First-principles data

* LaLuY2O6 [Pm], under uniaxial strain of -3% in the [010] direction: r2SCAN volume 14 Å³ per atom
* zircon-type YAsO4 [I4_1/amd], uniaxial strain ∥ [100]: +1.6%, transverse dimensions constant: PBE0@PBE calculated smallest direct gap 6.333 eV
* MoCoAl10 [R-3], +2.4% biaxial strain in the (0001) plane, other dimensions held: EAM (force field) (remark: doubtful: it relaxed to a cell whose proportions differ from the given one's by over 8%) energy relative to the unstrained cell 10.62 meV/atom, mean in-plane stress, positive in tension 4.005 GPa
* Sb2SeTe2, nanosheet: PBE lowest optical phonon at the zone centre (negative if imaginary) 46.11 cm⁻¹
* CdMnBi2 [P4/nmm]: PBEsol (remark: not the ground state) net moment 0.9 μB per atom
* MgB2F8 [P-3m1]: r²SCAN+D3(BJ) calculated smallest direct gap 9.127 eV
* W3MoS8 [Imm2], +2% biaxial strain in the (010) plane: r2SCAN mean electron mass 0.53 electron masses
* GaAl3S4 [I-42m], under 2.5 GPa: PBEsol density of states within about 0.2 eV of the Fermi level 0.083 states/eV per atom
* Pb2ZrTiO6 [P4/mmm], under 6 GPa: HSE06 calculated smallest direct gap 2.821 eV
* HfW2VO8 [P-4m2]: r2SCAN net moment 0.1 μB per atom
* BaIrAgIn2 [I4mm]: SevenNet-0 (machine-learned potential) (remark: doubtful: it relaxed to a cell whose proportions differ from the given one's by over 8%) volume 27 Å³ per atom
* Sc2AlGa3N6 [Pm]: PBEsol mean distance from the Al site to its 6 nearest neighbours 2.108 Å
* Cu3Ag3Sn2 [P4mm], (001) biaxial strain, ε = -1.5%: r2SCAN lattice constant a 3.242 Å, lattice constant c 12.72 Å, density 9.336 g/cm³, mean distance to the nearest neighbour 2.731 Å, shortest distance from Sn to its first shell of neighbours 2.794 Å, longest distance from Sn to its first shell of neighbours 3.700 Å
* Al3NP2 [C222]: MACE-MPA-0 (machine-learned potential) elastic Debye temperature 531.5 K
* InGa2AlO6 [R3], (0001) biaxial strain, ε = +0.5%: PBE (remark: doubtful) hole mass (harmonic mean over directions) 1.758 m_e
* W4S7Te [Cm], under uniaxial strain of -1.6% in the [100] direction: PBE+D3(BJ) longest distance from Te to its first shell of neighbours 2.708 Å, mean transverse strain 0.338 %